Computed values

With HSE06, we obtain for Ba3AlP3 (Cmce) a calculated least direct gap of 1.36 eV.
With PBE, we obtain for HgTe (F-43m) a formation energy of -0.17 eV per atom. Experimentally, it has a formation enthalpy of -33.89 kJ/mol, or -0.1756 eV/atom.
With r2SCAN+rVV10, we obtain for BaSbS3 (P21/c) a calculated band gap of 1.93 eV.
Calculations on silicon–germanium with 20% germanium content, grown at 700 °C and doped with boron to 10^19.15 atoms/cm³ with VASP (PBEsol with hybrid band edges) yield a log10 of the holes per cm³ of 19.15, an acceptor level of 0.0233 eV and a supersaturation of 0.147 eV.
Calculations on Si: silicon with 2 B, 1 F and 1 H added, and 1 Si removed, in charge state −1, structure 3e340c with r2SCAN yield an energy from the start of -1.78 eV.
With PBE, we obtain for CsLu2In8 (P4/mmm) (no spin) a formation energy of -0.23 eV per atom.
With r2SCAN, for its lowest face, we obtain for MoO(PO4) (P4/n) a surface energy of 0.17 J/m² and an ionisation energy of the face of 6.33 eV.
With r2SCAN, we obtain for V2Cu8Sb2H (P4/mmm) a volume of 12.6 Å³ per atom.